| formula | symmetry | method | near-Fermi-level density of states (DOS, window half-width ≈ 0.4 eV) [states/eV per atom] |
|---|---|---|---|
| Ge7Si4C3 | R3m | v2-sregTM | 0.096 |